Relaxed structures from a DFT study of Si on C's site at the Si core of the 90° Shockley partial in SiC (F-43m)

They can include metastable forms and reference structures, such as a clean host or a free molecule. Learned potentials proposed many of the starting structures, and made any amorphous part.

The defect in the dipole's cell (C287Si289, charge -2), relaxed in r2SCAN:
576
Lattice="15.0888 -15.1411 0.0158 16.9147 15.1411 -0.0209 0 0 12.3218" pbc="T T T"
Si 17.464 -12.287 0.013
C 12.056 -10.421 0.011
C 17.397 -10.401 0.011
Si 13.837 -9.78 0.01
Si 19.151 -9.746 0.013
C 8.442 -7.896 0.015
C 13.821 -7.887 0.008
C 19.136 -7.872 0.01
Si 15.605 -7.253 0.008
Si 20.902 -7.247 0.011
C 15.64 -5.367 0.005
C 20.922 -5.375 0.011
Si 22.693 -4.779 0.023
Si 6.597 -4.712 0.01
Si 12.085 -4.713 0.008
Si 17.425 -4.732 0.004
C 22.749 -2.895 0.023
C 27.844 -2.915 0.005
C 6.516 -2.816 0.001
C 12.179 -2.821 0.012
Si 2.864 -2.206 0.002
Si 14.021 -2.197 0.006
C 2.604 -0.316 0.014
C 14.288 -0.31 0.007
C 16.282 2.214 -0.003
C 27.27 2.155 0.004
Si 18.081 2.84 -0.007
Si 29.046 2.827 -0.007
Si 12.841 2.906 -0.003
C 18.156 4.733 -0.001
C 23.55 4.676 0.026
C 12.873 4.773 0.005
Si 19.95 5.349 0.003
Si 25.352 5.324 0.003
Si 14.636 5.378 0.001
C 19.965 7.248 0
C 9.338 7.255 -0.002
C 14.637 7.258 0.005
Si 11.104 7.858 0.019
Si 16.4 7.885 -0.002
Si 21.755 7.878 0.005
C 11.079 9.721 0.047
C 16.359 9.773 -0.007
C 21.725 9.78 -0.006
Si 12.825 10.357 0.004
Si 18.122 10.402 -0.011
Si 10.947 0.502 0.086
Si 23.541 2.752 0.062
Si 24.518 -2.32 0.169
C 25.057 -0.498 0.603
Si 8.808 0.59 0.899
C 26.591 -0.493 1.314
C 8.48 2.371 1.436
C 13.057 -12.938 1.546
Si 14.819 -12.298 1.549
C 14.74 -10.41 1.549
C 20.042 -10.383 1.543
C 11.128 -7.896 1.55
C 16.489 -7.887 1.548
C 21.775 -7.882 1.547
Si 18.258 -7.249 1.548
C 12.962 -5.36 1.548
C 18.287 -5.369 1.545
C 7.536 -5.331 1.546
Si 9.36 -4.689 1.515
Si 14.766 -4.729 1.544
Si 20.059 -4.747 1.549
C 20.144 -2.866 1.539
C 3.801 -2.839 1.546
C 9.375 -2.766 1.472
C 14.876 -2.841 1.544
Si 11.301 -2.152 1.539
Si 16.69 -2.203 1.538
C 22.17 -0.38 1.488
C 16.95 -0.319 1.517
Si 3.472 0.327 1.542
Si 18.763 0.311 1.492
Si 30.177 0.31 1.509
C 3.278 2.219 1.533
C 13.648 2.227 1.545
C 18.964 2.199 1.526
Si 15.429 2.848 1.54
Si 20.793 2.801 1.531
Si 5.011 2.884 1.522
Si 10.225 2.98 1.519
C 15.499 4.739 1.541
C 20.847 4.703 1.541
C 26.245 4.659 1.538
C 10.23 4.823 1.537
Si 6.707 5.399 1.525
Si 12.002 5.394 1.545
Si 17.277 5.364 1.54
C 22.661 7.235 1.548
C 17.288 7.256 1.539
Si 13.752 7.878 1.547
Si 19.066 7.879 1.538
C 13.714 9.755 1.547
C 19.029 9.775 1.532
Si 15.462 10.395 1.534
Si 20.806 10.405 1.532
C 15.37 12.281 1.521
Si 17.109 12.927 1.52
C 16.893 14.819 1.516
Si 11.13 -9.808 1.552
Si 16.508 -9.772 1.55
Si 7.54 -7.253 1.555
Si 12.926 -7.255 1.55
Si 23.544 -7.285 1.552
C 23.537 -5.438 1.559
Si 25.288 -4.833 1.625
Si 21.917 -2.268 1.553
Si 26.962 -2.329 1.553
Si 5.581 -2.193 1.552
C 5.296 -0.296 1.557
C 11.708 -0.281 1.589
Si 13.492 0.334 1.566
Si 26.268 2.724 1.551
Si 22.652 5.318 1.566
C 11.992 7.256 1.556
C 25.26 -2.991 1.714
C 24.384 2.105 1.655
Si 23.916 0.232 1.866
Si 8.425 -0.179 2.94
C 29.281 -0.337 3.008
Si 21.336 0.27 3.017
Si 27.402 0.264 2.961
C 15.727 -12.93 3.086
Si 17.48 -12.292 3.089
C 12.051 -10.427 3.089
C 17.402 -10.408 3.088
Si 13.835 -9.783 3.088
Si 19.157 -9.766 3.086
C 8.439 -7.898 3.097
C 13.821 -7.892 3.087
C 19.132 -7.892 3.086
Si 15.603 -7.255 3.086
Si 20.893 -7.269 3.085
Si 10.235 -7.239 3.089
C 15.64 -5.368 3.084
C 20.899 -5.413 3.087
C 10.251 -5.317 3.081
Si 22.663 -4.84 3.093
Si 6.601 -4.725 3.092
Si 12.073 -4.711 3.084
Si 17.424 -4.732 3.083
C 22.671 -3.015 3.088
C 27.847 -2.9 3.1
C 6.538 -2.829 3.088
C 12.156 -2.816 3.084
C 17.531 -2.848 3.078
Si 8.429 -2.362 3.072
Si 2.868 -2.21 3.085
Si 14.022 -2.187 3.084
Si 19.317 -2.22 3.076
C 2.642 -0.317 3.08
C 14.327 -0.312 3.087
C 19.547 -0.333 3.054
Si 0.835 0.319 3.068
Si 16.116 0.319 3.071
Si 6.1 0.437 3.085
Si 10.92 0.458 3.115
C 16.292 2.212 3.075
C 21.659 2.155 3.094
C 27.245 2.16 3.063
C 5.888 2.288 3.067
C 11.025 2.318 3.08
Si 18.088 2.838 3.071
Si 29.034 2.817 3.059
Si 7.629 2.914 3.051
Si 12.811 2.881 3.085
C 18.159 4.73 3.076
C 23.546 4.674 3.128
C 7.598 4.784 3.057
C 12.861 4.761 3.086
Si 19.952 5.345 3.081
Si 25.35 5.319 3.086
Si 9.351 5.415 3.078
Si 14.631 5.373 3.083
C 19.964 7.245 3.079
C 9.337 7.267 3.083
C 14.634 7.254 3.084
Si 11.109 7.857 3.103
Si 16.399 7.883 3.079
Si 21.753 7.87 3.084
C 11.089 9.708 3.129
C 16.359 9.772 3.075
C 21.725 9.773 3.074
Si 12.826 10.361 3.093
Si 18.122 10.401 3.072
C 18.025 12.292 3.062
Si 14.465 12.916 3.054
Si 23.53 2.754 3.184
Si 24.351 -2.345 3.267
C 23.844 -0.513 3.73
C 22.304 -0.5 4.403
C 26.734 -0.381 4.545
C 13.044 -12.941 4.619
Si 14.815 -12.302 4.623
C 14.737 -10.413 4.627
C 20.046 -10.379 4.626
Si 11.149 -9.785 4.631
Si 16.507 -9.775 4.625
C 11.138 -7.883 4.628
C 16.487 -7.89 4.626
C 21.778 -7.875 4.624
Si 7.541 -7.252 4.642
Si 18.256 -7.253 4.624
Si 23.547 -7.274 4.641
Si 12.931 -7.25 4.624
C 12.965 -5.357 4.621
C 18.282 -5.376 4.624
C 23.54 -5.42 4.646
C 7.538 -5.331 4.636
Si 20.053 -4.761 4.623
Si 9.361 -4.692 4.645
Si 14.768 -4.728 4.625
C 20.13 -2.889 4.62
C 3.805 -2.839 4.625
C 14.879 -2.843 4.62
Si 21.899 -2.324 4.611
Si 26.957 -2.271 4.63
Si 5.583 -2.187 4.623
Si 16.689 -2.202 4.616
Si 11.308 -2.147 4.637
C 5.301 -0.289 4.62
C 11.682 -0.285 4.647
C 16.941 -0.318 4.616
Si 3.488 0.329 4.613
Si 13.474 0.329 4.617
Si 18.739 0.315 4.601
Si 30.157 0.308 4.566
C 3.285 2.221 4.611
C 13.65 2.225 4.619
C 18.952 2.204 4.615
Si 15.432 2.847 4.616
Si 20.773 2.816 4.62
Si 26.338 2.804 4.636
Si 5.018 2.887 4.617
Si 10.222 2.979 4.636
C 15.5 4.738 4.621
C 20.839 4.714 4.626
C 26.279 4.704 4.622
C 10.23 4.827 4.619
Si 22.645 5.33 4.649
Si 6.711 5.403 4.603
Si 12.002 5.396 4.631
Si 17.278 5.362 4.618
C 22.659 7.243 4.63
C 11.994 7.257 4.641
C 17.289 7.256 4.619
Si 13.754 7.875 4.627
Si 19.068 7.879 4.619
C 13.718 9.75 4.627
C 19.032 9.775 4.613
Si 15.464 10.398 4.614
Si 20.81 10.406 4.614
C 15.37 12.288 4.6
Si 17.111 12.929 4.598
C 16.894 14.821 4.575
Si 25.297 -4.821 4.684
C 25.275 -2.97 4.739
C 9.381 -2.771 4.662
C 24.557 2.139 4.74
C 8.46 2.418 4.656
Si 24.987 0.259 4.952
Si 8.827 0.625 4.994
Si 21.508 0.26 6.048
C 19.635 -0.337 6.1
C 29.363 -0.34 6.12
Si 0.83 0.32 6.144
Si 16.097 0.325 6.15
Si 27.568 0.263 6.078
C 21.691 2.157 6.137
C 18.031 12.298 6.143
Si 14.47 12.908 6.14
C 15.72 -12.93 6.161
Si 17.472 -12.289 6.163
C 12.056 -10.42 6.171
C 17.401 -10.402 6.163
Si 13.837 -9.779 6.169
Si 19.155 -9.746 6.159
C 8.442 -7.895 6.181
C 13.821 -7.886 6.168
C 19.138 -7.872 6.162
Si 10.24 -7.253 6.171
Si 15.605 -7.252 6.166
Si 20.904 -7.247 6.164
C 15.64 -5.366 6.165
C 20.922 -5.375 6.167
C 10.27 -5.349 6.167
Si 22.694 -4.779 6.184
Si 6.602 -4.706 6.174
Si 12.087 -4.717 6.163
Si 17.424 -4.732 6.163
C 22.749 -2.895 6.184
C 27.845 -2.913 6.166
C 6.527 -2.809 6.171
C 12.186 -2.831 6.154
C 17.532 -2.844 6.159
Si 2.878 -2.203 6.167
Si 14.022 -2.195 6.156
Si 19.327 -2.216 6.151
Si 8.328 -2.141 6.16
C 2.65 -0.311 6.157
C 7.803 -0.283 6.237
C 14.304 -0.312 6.155
Si 6.076 0.37 6.191
Si 10.854 0.518 6.194
C 16.285 2.213 6.157
C 27.27 2.155 6.164
C 5.883 2.263 6.161
C 11.086 2.375 6.163
Si 18.082 2.841 6.153
Si 23.541 2.753 6.225
Si 29.047 2.828 6.152
Si 12.836 2.903 6.163
Si 7.58 2.993 6.166
C 18.157 4.734 6.161
C 23.55 4.676 6.19
C 7.574 4.836 6.16
C 12.875 4.774 6.167
Si 25.352 5.324 6.167
Si 9.349 5.413 6.164
Si 14.636 5.379 6.163
Si 19.951 5.351 6.165
C 9.339 7.264 6.166
C 14.639 7.26 6.167
C 19.967 7.251 6.162
Si 11.106 7.863 6.183
Si 16.402 7.887 6.16
Si 21.756 7.881 6.167
C 11.081 9.725 6.21
C 16.363 9.776 6.156
C 21.729 9.784 6.157
Si 12.827 10.359 6.166
Si 18.127 10.406 6.153
Si 24.518 -2.32 6.331
C 25.057 -0.497 6.765
C 26.592 -0.492 7.474
C 9.411 -2.75 7.645
C 22.17 -0.379 7.65
Si 8.789 0.554 7.551
C 13.058 -12.938 7.703
Si 14.82 -12.297 7.705
C 14.741 -10.409 7.707
C 20.029 -10.358 7.696
Si 11.133 -9.809 7.713
Si 16.509 -9.771 7.706
C 11.131 -7.897 7.713
C 16.49 -7.887 7.706
C 21.769 -7.858 7.709
Si 12.928 -7.254 7.711
Si 23.542 -7.279 7.717
Si 7.544 -7.238 7.721
Si 18.259 -7.249 7.704
C 12.963 -5.357 7.71
C 18.287 -5.369 7.703
C 23.538 -5.433 7.723
C 7.549 -5.306 7.711
Si 9.369 -4.672 7.687
Si 14.766 -4.727 7.705
Si 20.058 -4.746 7.707
C 20.144 -2.865 7.699
C 3.819 -2.82 7.715
C 14.873 -2.838 7.704
Si 21.916 -2.267 7.714
Si 26.963 -2.328 7.714
Si 11.333 -2.151 7.677
Si 16.689 -2.203 7.699
Si 5.602 -2.141 7.726
C 11.718 -0.301 7.693
C 16.941 -0.319 7.683
Si 3.47 0.34 7.713
Si 13.481 0.326 7.693
Si 18.759 0.311 7.656
Si 30.18 0.311 7.663
C 3.258 2.228 7.691
C 13.653 2.22 7.7
C 18.964 2.2 7.687
C 8.432 2.379 7.691
Si 26.269 2.725 7.712
Si 15.429 2.846 7.698
Si 20.793 2.803 7.693
Si 4.979 2.913 7.681
Si 10.206 2.942 7.697
C 15.499 4.738 7.703
C 20.849 4.708 7.703
C 26.246 4.66 7.7
C 10.222 4.804 7.708
Si 22.654 5.325 7.728
Si 6.691 5.432 7.688
Si 11.993 5.383 7.707
Si 17.278 5.365 7.701
C 11.99 7.25 7.719
C 22.667 7.247 7.71
C 17.292 7.259 7.701
Si 13.75 7.874 7.708
Si 19.071 7.887 7.7
C 13.713 9.753 7.709
C 19.039 9.784 7.695
Si 15.462 10.394 7.696
Si 20.82 10.425 7.696
C 15.37 12.281 7.682
Si 17.11 12.928 7.679
C 16.898 14.821 7.662
Si 25.288 -4.831 7.787
C 5.285 -0.257 7.751
C 24.385 2.106 7.817
C 25.26 -2.989 7.876
Si 23.916 0.233 8.028
Si 27.404 0.264 9.12
C 15.714 -12.928 9.246
Si 17.463 -12.285 9.25
C 12.054 -10.428 9.249
C 17.394 -10.402 9.248
Si 13.837 -9.783 9.248
Si 19.147 -9.754 9.246
C 13.823 -7.891 9.249
C 19.128 -7.883 9.247
Si 15.605 -7.255 9.247
Si 20.887 -7.256 9.248
Si 10.239 -7.237 9.25
C 15.64 -5.367 9.246
C 20.896 -5.403 9.249
C 10.258 -5.315 9.242
Si 12.077 -4.705 9.248
Si 17.425 -4.733 9.245
C 22.671 -3.012 9.25
C 17.529 -2.849 9.24
Si 2.861 -2.201 9.244
Si 14.018 -2.188 9.245
Si 19.316 -2.22 9.238
Si 8.604 -2.114 9.214
C 2.606 -0.309 9.234
C 9.128 -0.296 9.159
C 19.545 -0.333 9.216
C 29.283 -0.337 9.164
Si 0.817 0.321 9.223
Si 10.89 0.349 9.235
Si 16.098 0.321 9.236
Si 21.335 0.271 9.179
C 11.023 2.24 9.229
C 16.291 2.212 9.236
C 27.247 2.16 9.223
C 5.81 2.366 9.232
Si 18.088 2.839 9.232
Si 29.036 2.817 9.219
Si 12.798 2.854 9.236
Si 7.559 2.992 9.207
C 12.85 4.739 9.245
C 18.163 4.735 9.238
C 7.57 4.838 9.226
Si 25.352 5.323 9.247
Si 9.342 5.411 9.239
Si 14.623 5.362 9.242
Si 19.958 5.355 9.242
C 14.63 7.246 9.245
C 9.336 7.265 9.247
C 19.977 7.262 9.24
Si 16.397 7.88 9.24
Si 21.771 7.899 9.245
C 16.358 9.769 9.236
C 21.761 9.825 9.236
Si 18.122 10.402 9.233
C 18.021 12.292 9.222
Si 14.464 12.916 9.213
C 8.443 -7.891 9.258
Si 22.662 -4.835 9.255
Si 6.653 -4.641 9.254
C 27.847 -2.901 9.261
C 12.159 -2.807 9.253
C 6.641 -2.669 9.252
C 14.29 -0.307 9.252
Si 5.996 0.51 9.332
C 21.66 2.157 9.256
Si 23.531 2.756 9.345
C 23.548 4.678 9.288
Si 11.107 7.853 9.264
C 11.088 9.706 9.29
Si 12.825 10.359 9.254
Si 24.352 -2.343 9.428
C 23.845 -0.512 9.891
Si 8.073 0.52 10.381
C 22.305 -0.498 10.564
C 26.737 -0.381 10.706
Si 30.151 0.307 10.727
C 8.429 2.332 10.72
C 16.882 14.821 10.737
C 13.04 -12.942 10.782
Si 14.81 -12.301 10.787
C 14.736 -10.413 10.79
C 20.026 -10.357 10.797
Si 11.151 -9.786 10.791
Si 16.505 -9.774 10.79
C 11.14 -7.884 10.787
C 16.487 -7.889 10.789
C 21.77 -7.858 10.789
Si 18.255 -7.253 10.79
Si 23.543 -7.271 10.801
Si 7.544 -7.239 10.798
Si 12.933 -7.249 10.787
C 12.966 -5.353 10.786
C 18.283 -5.376 10.787
C 23.539 -5.418 10.806
C 7.548 -5.309 10.794
Si 20.053 -4.759 10.787
Si 25.297 -4.822 10.844
Si 9.366 -4.674 10.793
Si 14.769 -4.726 10.787
C 20.13 -2.888 10.782
C 3.801 -2.835 10.779
C 14.876 -2.839 10.784
C 9.404 -2.748 10.802
Si 21.899 -2.323 10.772
Si 26.958 -2.271 10.791
Si 11.301 -2.153 10.814
Si 16.689 -2.203 10.779
Si 5.57 -2.147 10.78
C 5.146 -0.281 10.801
C 11.62 -0.27 10.832
C 16.932 -0.319 10.777
Si 3.407 0.332 10.788
Si 13.456 0.339 10.797
Si 18.735 0.315 10.762
C 3.249 2.228 10.78
C 13.648 2.225 10.779
C 18.951 2.205 10.776
Si 15.431 2.846 10.776
Si 20.774 2.818 10.78
Si 26.34 2.804 10.796
Si 4.971 2.915 10.782
Si 10.197 2.906 10.759
C 15.499 4.737 10.78
C 20.841 4.718 10.786
C 26.281 4.705 10.781
C 10.215 4.775 10.773
Si 22.647 5.335 10.808
Si 6.69 5.428 10.766
Si 11.987 5.372 10.787
Si 17.278 5.362 10.778
C 11.986 7.24 10.799
C 17.29 7.255 10.779
C 22.664 7.253 10.79
Si 13.747 7.866 10.787
Si 19.07 7.882 10.779
C 13.713 9.743 10.787
C 19.034 9.777 10.772
Si 15.459 10.394 10.774
Si 20.813 10.416 10.773
C 15.365 12.284 10.76
Si 17.104 12.928 10.758
C 25.276 -2.97 10.9
C 24.559 2.139 10.901
Si 24.988 0.26 11.112
C 7.766 -0.293 12.023
Si 21.509 0.26 12.208
Si 27.567 0.263 12.241
C 15.713 -12.93 12.331
Si 10.24 -7.253 12.327
C 10.268 -5.347 12.318
C 17.533 -2.845 12.32
Si 19.328 -2.216 12.313
Si 8.311 -2.14 12.264
C 19.636 -0.337 12.259
C 29.362 -0.34 12.285
Si 0.807 0.318 12.317
Si 16.093 0.325 12.314
Si 6.023 0.351 12.299
C 21.691 2.157 12.296
C 5.877 2.255 12.3
C 11.089 2.356 12.312
Si 7.583 2.97 12.26
C 7.573 4.817 12.291
Si 9.346 5.402 12.31
C 18.021 12.293 12.301
Si 14.469 12.906 12.302
